PET-OMat-S (machine-learned potential) run on TaRhNi (No. 194) finished: K0 = 241 GPa